First-principles data

With r2SCAN+D4, we obtain for trigonal Sb4AsTe7 (#164) a formation energy of -0.06 eV per atom. With GGA-PBEsol, we obtain for CaRhBi (Pnma) a bulk modulus of 80 GPa. Calculations on cubic ThGe (#225) with GGA-PBEsol yield a formation energy of -0.75 eV per atom. Calculations on orthorhombic Ho5CoBi2 (#62) with r2SCAN+rVV10 (remark: 4f moments left out) yield a largest local moment of 0.63 μB, a saturation magnetic polarisation Js of 0.01 T, a magnitude of the spin polarization at the Fermi level of 34 % and an energy of the lowest non-ferromagnetic order relative to the ferromagnetic state of 5 meV per magnetic atom.